Simulation summary

compound  symmetry  theory  remark  enthalpy of mixing ΔH_mix from the Immm end members NbW2Mo and NbW2Ta [meV per atom]
Nb3W6TaMo2  Immm  LDA  doubtful: it includes the strain energy of another functional's geometry  -7.685